DFT results

formula	space group	functional	result
Hf2SnO5	C2/c	HSE06	calculated band-gap energy (incl. SOC) 3.38 eV; decomposition energy ΔEd (compound minus competing phases) 33 meV/atom
AgCu9Be5Si5Te20	I-4	HSE06	calculated band-gap energy (incl. SOC) 1.23 eV